Computed values

According to LAK on r²SCAN+rVV10 geometries, 2H-MoS2 (P63/mmc) with I on 6.25% of the S sites (2.3×10²¹ cm⁻³) (bulk layered crystal, periodic array of neutral dopants, at the undoped r2SCAN+rVV10 lattice, no spin-orbit coupling) (remark: the same calculation in HSE06 missed its lab check) has a theoretical electron-induced band gap change in the pristine host (jellium model, equal carrier density) of -0.004 eV, an optical effective mass m*_opt of the dopant-free host with as many extra electrons and a uniform neutralizing background of 0.832 mₑ and an unscreened ω_p of the jellium-compensated pristine host at equal electron concentration of 1.95 eV. At the r²SCAN+rVV10 level, the etch step (*Ge)2Ge(OH)2 + H2O(g) + NH3(g) → (*Ge)Ge(OH)3 + *GeH + NH3(g) (H2O breaking the Ge-Ge back bond, with NH3 as the proton's relay; once the site has reacted with 1 H2O) on H-Ge(111) surface with each top Ge atom singly terminated (in-plane cell area of 1.25 nm²) (remark: the saddle covers only a later part of the step) shows a zero-point energy correction to the barrier relative to the adsorbed reactant of -0.12 eV and a zero-point energy difference, transition state minus isolated reactants of 0.06 eV. According to LAK ΔSCF on r²SCAN geometries, an In atom (with a share of the trapped electrons; neighbours O at 2.10, 2.13, 2.18 and 2.47 Å; H at 2.29 Å; nearest metal In at 3.18 Å; 1.85 Å from the defect) at an O vacancy holding one H (charge -1; as H on metal; the missing O was bonded to 4 In; nearest metals In at 1.9 Å, In at 1.9 Å, In at 2.2 Å, In at 2.7 Å and In at 3.9 Å) in amorphous 4:1:1 indium-gallium-zinc oxide (remark: not checked against measurements; a learned potential made the glass; it may ionize in a larger cell; metals trap two of the electrons, and in HSE06 such forms are almost never as stable as charge +1; without the cell's charged background, about 0.2 eV higher per unit of positive charge) has an In 3d core-level shift (CLS) from the mean In binding energy in the pristine film of -0.23 eV. According to LAK on r²SCAN geometries, a Ga atom (with a share of the trapped electrons; neighbours O at 1.87, 1.88 and 1.94 Å; nearest metal Zn at 2.44 Å; 1.55 Å from the defect) at an O vacancy (charge 0; the missing O was bonded to 1 Ga and 3 Zn; nearest metals Ga at 1.5 Å, Zn at 1.6 Å, Zn at 2.7 Å, Zn at 2.8 Å and Zn at 3.1 Å) in amorphous Ga-Zn-O with Ga:Zn = 1:5 (remark: such values missed their lab check; a learned potential made the glass) has a ⁷¹Ga NMR quadrupolar coupling parameter C_Q of -18.4 MHz and a quadrupolar asymmetry parameter η_Q of 0.75. According to rev-vdW-DF2 on r²SCAN+rVV10 geometries, the reaction Si-CH3 + H2S → Si-SH + CH4 of one molecule with one Si-CH3 bond in porous organosilica glass (SiCOH) with Me/Si = 2/3 (simulation cell: Si27C18O45H54) (attack at the Si of one SiO3C1 unit, 1.84 Å bond picked for low saddle-point energy, leaving C attached to 3 H and 1 Si at 111°, 111° and 111° to this bond) (remark: barely checked against measurements; the glass is a bond-switching model; probably about 0.2 eV too low, to judge by coupled cluster on molecules) has an energy of the activated complex relative to the free gas and the bare glass of 2.05 eV and an E_act with respect to the molecule's most favorable state next to the bond of 2.44 eV. At the LAK on r²SCAN geometries level, a Zn atom (bonded to 5 O at 1.97 to 2.23 Å) in amorphous Ga-Zn-O with Ga:Zn = 2:1 (pristine, quenched model 3) (remark: such values missed their lab check; a learned potential made the glass) shows a C_Q (e²qQ/h) of ⁶⁷Zn of -13.1 MHz. At the r²SCAN + one-dimensional multiphonon theory with HSE06 coupling level, silicon-site carbon paired with silicon-site germanium (C_Si–Ge_Si) in β-Si3N4 (spin state with total moment 1 μB for defect charge -1 and 0 μB for defect charge -2) (remark: from an extrapolated curve; other routes probably dominate; such values missed their lab check badly, and real capture can be far faster) shows a direct MPE hole capture cross section at 300 K (initial charge -2) of 5e-17 cm². According to HSE06-D3(BJ)//r²SCAN+rVV10, the reaction O-H* + Ta(NtBu)(NEt2)3 → O-Ta(NtBu)(NEt2)2* + HNEt2 (first ligand exchange) on amorphous HfO2 with a surface OH concentration of 6.7 per nm² (surface supercell of 1.19 nm²) (remark: not checked against measurements; one patch of a glass that a learned potential made) has a ΔE_ads before reaction (negative if bound) of -1.89 eV and an energy of reaction from isolated reactants to isolated products, at the best site identified of -2.27 eV. According to r²SCAN with HSE06 band edges, Co on Al's site in InAl3P4 (P-43m) (an ordered alloy) (remark: less sure for a partly filled d or f shell; the host's gap may be too narrow; this method missed its lab check) has a charge-state transition level (+1/0) referenced to the VBM of 0.44 eV, a charge-state transition level (+1/0) under the CBM of 1.97 eV, a charge-state transition level (0/-1) referenced to the VBM of 0.74 eV and a charge-state transition level (0/-1) under the CBM of 1.66 eV. According to r²SCAN molecular dynamics, one impact of a neutral 25 eV Xe atom on MoS2 monolayer (perpendicular impact 0.1 Å from the topmost Mo atom, incidence line passing top-layer S atoms at 1.77 Å and 1.80 Å, substrate T = 0 K, depth referenced to the highest host atom, negative values above it) (remark: one trajectory, not a mean) has a nearest-neighbor distance d_NN of the projectile at 111.6 fs of 2.83 Å, a nearest-neighbor distance d_NN of the projectile at 196.6 fs of 2.52 Å, a nearest-neighbor distance d_NN of the projectile at 230.5 fs of 2.74 Å, a nearest-neighbor distance d_NN of the projectile at 255.4 fs of 3.24 Å and a nearest-neighbor distance d_NN of the projectile at 303.7 fs of 4.47 Å. At the ωB97X-D3(BJ) level, gaseous WH3Cl2 shows an electric dipole moment of 0.07 D. According to r²SCAN+rVV10, a gain peak (mostly the bend of OH bonded to three Al) in the infrared difference spectrum (after less before, reacting groups only, field normal to the surface, 20 cm-1 line width) of the step O-SiMe3* + AlMe3 → O-AlMe2* + SiMe4 (earlier: SiMe3(NMe2) binds at O-H and loses NMe2 as HNMe2) on OH-terminated α-Al2O3(0001) with 15.3 bridging OH nm⁻² (simulation cell of 1.4 nm²) (remark: not checked against measurements; the product may have lower forms) has an IR intensity gained per cell (single-line equivalent at equal height) of 8.2 km/mol.